Calculated properties

Task: estimate the PBE0-D3(BJ)//ωB97X-D3(BJ) result for the gas-phase ion-pair formation e⁻ + Se(NEtMe)(OH) → Se(NEtMe)⁺ + OH⁻ + e⁻ (remark: not checked against measurements).
Answer: thermodynamic threshold (T = 0 K) 8.56 eV

Task: estimate the PBE0-D3(BJ)//ωB97X-D3(BJ) result for the gas-phase dissociative ionization e⁻ + BH(OMe)2 → B(OMe)2 + H⁺ + 2 e⁻ (remark: not checked against measurements).
Answer: thermodynamic threshold (T = 0 K) 17.99 eV

Task: estimate the ωB97M-V//ωB97X-D3(BJ) result for the gas-phase dissociative electron attachment e⁻ + CF2BrI → CFBrI⁻ + F (remark: not checked against measurements).
Answer: thermodynamic threshold (T = 0 K) 2.43 eV

Q: What does r2SCAN-D4//ωB97X-D3(BJ) give for the gas-phase dissociative ionization e⁻ + MgCl(OH) → MgCl + OH⁺ + 2 e⁻ (remark: not checked against measurements)?
A: The thermodynamic threshold (T = 0 K) is 17.44 eV.

Q: What does CCSD(T)//ωB97X-D3(BJ) give for the gas-phase DEA channel AlCl3(C2H4) + e⁻ → AlCl3⁻ + C2H4 (remark: not checked against measurements)?
A: The thermodynamic threshold (T = 0 K) is -0.82 eV.

Q: What does ωB97M-V//ωB97X-D3(BJ) give for the gas-phase dissociative electron attachment e⁻ + CoEt(CO)3 → CoEt(CO)2⁻ (rearranged) + CO (remark: not checked against measurements; the double hybrid and the other functionals disagree; spin-contaminated)?
A: The thermodynamic threshold (T = 0 K) is 0.03 eV.

Task: estimate the PBE0-D3(BJ)//ωB97X-D3(BJ) result for the gas-phase dissociative ionization e⁻ + Fe(CO)4(CNMe) → Fe(CO)4 + CNMe⁺ + 2 e⁻ (CNMe: methyl isocyanide) (remark: the double hybrid and the other functionals disagree; a ground state's spin is unsure).
Answer: thermodynamic threshold (T = 0 K) 12.98 eV

Q: What does ωB97M-V//ωB97X-D3(BJ) give for the gas-phase dissociative electron attachment e⁻ + SnMeF → SnMe⁻ + F (remark: not checked against measurements)?
A: The thermodynamic threshold (T = 0 K) is 4.26 eV.

Task: estimate the B2GP-PLYP-D3(BJ)//ωB97X-D3(BJ) result for the gas-phase dissociative electron attachment e⁻ + HfF4(SMe2) → HfF3(SMe2) + F⁻ (remark: not checked against measurements).
Answer: thermodynamic threshold (T = 0 K) 3.67 eV

Task: estimate the r2SCAN-D4//ωB97X-D3(BJ) result for the gas-phase dissociative ionization e⁻ + TaHF3 → TaF3⁺ + H + 2 e⁻ (remark: not checked against measurements).
Answer: thermodynamic threshold (T = 0 K) 10.73 eV

Task: estimate the ωB97M-V//ωB97X-D3(BJ) result for WSCl<sub>2</sub>⁺ formation from gas-phase WSCl<sub>3</sub> (e⁻ + WSCl<sub>3</sub> → WSCl<sub>2</sub>⁺ + Cl + 2e⁻) (remark: not checked against measurements).
Answer: thermodynamic threshold (T = 0 K) 12.12 eV

Q: What does r2SCAN-D4//ωB97X-D3(BJ) give for the gas-phase ion-pair formation e⁻ + TiMeF2 → TiF2⁺ + CH3⁻ + e⁻ (remark: not checked against measurements)?
A: The thermodynamic threshold (T = 0 K) is 10.69 eV.

Q: What does r2SCAN-D4//ωB97X-D3(BJ) give for the gas-phase dissociative electron attachment e⁻ + PEt2 → PEt + C2H5⁻ (remark: not checked against measurements)?
A: The thermodynamic threshold (T = 0 K) is 3.03 eV.

Task: estimate the r2SCAN-D4//ωB97X-D3(BJ) result for the gas-phase dissociative ionization e⁻ + InBr3(thf) → InBr3⁺ + THF + 2 e⁻ (thf: tetrahydrofuran) (remark: not checked against measurements).
Answer: thermodynamic threshold (T = 0 K) 11.09 eV

Task: estimate the CCSD(T)//ωB97X-D3(BJ) result for the reaction TiF<sub>3</sub>(NH<sub>2</sub>)(g) + e⁻ → TiF<sub>3</sub>⁺(g) + NH<sub>2</sub>(g) + 2e⁻ (remark: not checked against measurements).
Answer: thermodynamic threshold (T = 0 K) 13.02 eV

Task: estimate the r2SCAN-D4//ωB97X-D3(BJ) result for the gas-phase dissociative electron attachment e⁻ + RuCp(CO)2 → Ru(CO)2⁻ + Cp (remark: not checked against measurements).
Answer: thermodynamic threshold (T = 0 K) 2.53 eV